Li2WTcO6 (space group R3) by r2SCAN+U -> ρ 6.44 g/cm3